Crystal, Space group, System, Theory, Ballistic conductance per unit area across the (0001) plane [×10¹⁵ S/m²], Ballistic conductance per unit area across the (10-10) plane [×10¹⁵ S/m²], Ballistic conductance per unit area across the (11-20) plane [×10¹⁵ S/m²], Ballistic conductance per unit area across the (10-11) plane [×10¹⁵ S/m²]
YAgPb intermetallic, P-62m, r2SCAN-optimized geometry, PBEsol, 0.115, 0.0648, 0.0644, 0.106